Simulation summary

| Crystal | Space group | System | Functional | Remark | Result |
|---|---|---|---|---|---|
| hexagonal CaRh3Ga2 | P6/mmm | Pb_Ga, 1 in 12 | HSE06 | - | DOS near E_F (about ±0.4 eV) 0.369 states/eV per atom |
| tetragonal Ba2CuZn7 | P-4m2 | Ga_Zn (site 2 of 5), 7.14% Ga | r2SCAN+SOC | - | DOS near E_F (about ±0.4 eV) 0.520 states/eV per atom |
| orthorhombic Nb2RuPd5 | Pbam | neutral V_Pd (site 2 of 3), 32-atom cell | r2SCAN | - | DOS near E_F (about ±0.4 eV) 0.595 states/eV per atom |
| tetragonal TaCu2Zn3 | P4/mmm | neutral V_Zn (14-fold site), 24-atom cell | r2SCAN | - | DOS near E_F (about ±0.4 eV) 0.364 states/eV per atom |
| cubic MgAg2In | Fm-3m | Au_Ag, 1 in 16 | PBEsol | doubtful | DOS near E_F (about ±0.4 eV) 0.239 states/eV per atom |
| SrYSb | I4/mmm | P substituting for Sb, 10% P | r2SCAN | - | DOS near E_F (about ±0.4 eV) 0.918 states/eV per atom |
| Rh2AgSe4 | I41/amd | neutral Ag-on-Rh antisite, 28-atom cell | HSE12 | - | DOS near E_F (about ±0.4 eV) 0.354 states/eV per atom |
| monoclinic Nb2MoAl12 | Cm | - | r2SCAN | - | DOS near E_F (about ±0.4 eV) 0.418 states/eV per atom; mixing energy relative to MoAl4 and NbAl4 in the Cm structure 7.364 meV atom⁻¹ |
| hexagonal IrAl3 | P63/mmc | - | LDA | - | DOS near E_F (about ±0.4 eV) 0.225 states/eV per atom |
| rhombohedral V2Te3 | R-3c | neutral Te_i, 30-atom cell | PBEsol | - | DOS near E_F (about ±0.4 eV) 0.737 states/eV per atom; near-E_F spin polarization -0.46 %; total magnetic moment per cell 0.285 μ_B; maximum spin magnetic moment on a single atom 1.988 μ_B |
| L12 Pt3Sn | - | Ge_Pt, 1 in 24 | r2SCAN+SOC | - | DOS near E_F (about ±0.4 eV) 0.397 states/eV per atom |
| tetragonal PtPd4InGe | P4/mmm | - | HSE06 | - | DOS near E_F (about ±0.4 eV) 0.275 states/eV per atom |
| monoclinic PdNb2S6 | C2/m | Cl_S (site 1 of 3), 1 in 18 | mBEEF | - | DOS near E_F (about ±0.4 eV) 0.173 states/eV per atom |
| Pd4Au3Al | I4/mmm | neutral Au vacancy (next to 4 Au and 8 Pd), 32-atom cell | r2SCAN | - | DOS near E_F (about ±0.4 eV) 0.343 states/eV per atom |
| tetragonal La3Sn4Bi | I4/mcm | Ga_Sn, 1 in 16 | optPBE-vdW | - | DOS near E_F (about ±0.4 eV) 0.587 states/eV per atom |
| orthorhombic Sc3As2 | Pnma | neutral V_As (7-fold site), 40-atom cell | SG4 | - | DOS near E_F (about ±0.4 eV) 0.875 states/eV per atom |
| SrPdAg4 | P-6m2 | Pt substituting for Pd, 1 in 6 | r2SCAN+D3(BJ)-ATM | - | DOS near E_F (about ±0.4 eV) 0.284 states/eV per atom |
| Y3Cu2Ga7 | C2/m | Zn substituting for Ga (7-fold site), 1 in 21 | vdW-DF3-opt2 | - | DOS near E_F (about ±0.4 eV) 0.361 states/eV per atom |
| triclinic ordered PtSe1.2Te0.8 | P-1 | P_Se (site 2 of 3), 1 in 12 | LDA | - | DOS near E_F (about ±0.4 eV) 0.350 states/eV per atom |
| monoclinic Ti3VO8 | P2/m | Cl_O (site 4 of 4), 1 in 32 | PBEsol | - | DOS near E_F (about ±0.4 eV) 0.267 states/eV per atom; near-E_F spin polarization 80.48 %; total magnetic moment per cell 5 μ_B; maximum spin magnetic moment on a single atom 1.012 μ_B |
| TiW2Mo4Al | R-3m | neutral W-on-Ti antisite, 32-atom cell | SG4 | - | DOS near E_F (about ±0.4 eV) 0.771 states/eV per atom |
| tetragonal Ni5GaSe8 | I-4m2 | - | SCAN+rVV10 | - | DOS near E_F (about ±0.4 eV) 0.600 states/eV per atom |
| Ca5Bi3O12 | P-62m | neutral Bi vacancy, 40-atom cell | LDA | - | DOS near E_F (about ±0.4 eV) 0.272 states/eV per atom |
| TiPt4S3Se7 | P3m1 | P substituting for S (site 1 of 3), 1 in 9 | rVV10 | - | DOS near E_F (about ±0.4 eV) 0.312 states/eV per atom |
| Nb2Cr3Si | P63/mmc | neutral Cr vacancy, 36-atom cell | HSE06 | - | DOS near E_F (about ±0.4 eV) 0.463 states/eV per atom |
| D024 ZrPt3 | P63/mmc | Y_Zr (site 2 of 2), 1 in 8 | WC | - | DOS near E_F (about ±0.4 eV) 0.338 states/eV per atom |
| Ni5SiAs | P4/mmm | Ge substituting for As, 1 in 4 | PBEsol | - | DOS near E_F (about ±0.4 eV) 0.472 states/eV per atom |
| TaN | P-62m | Ca substituting for Ta (3-fold site), 1 in 18 | r2SCAN+SOC | - | DOS near E_F (about ±0.4 eV) 0.160 states/eV per atom |
| 1T-HfTe2 | P-3m1 | neutral Te vacancy, 27-atom cell | r2SCAN+D3(BJ) | - | DOS near E_F (about ±0.4 eV) 0.395 states/eV per atom |
| LaCu6Si2 | P4/mmm | - | HISS | - | DOS near E_F (about ±0.4 eV) 0.287 states/eV per atom |
| hexagonal RhCo4 | P-6m2 | Fe_Co (site 1 of 5), 4.17% Fe | r2SCAN | - | DOS near E_F (about ±0.4 eV) 0.861 states/eV per atom; near-E_F spin polarization -58.31 %; total magnetic moment per cell 47.55 μ_B; maximum spin magnetic moment on a single atom 2.842 μ_B |
| trigonal La9In3N2 | P-3m1 | - | HSE06 | - | DOS near E_F (about ±0.4 eV) 0.596 states/eV per atom |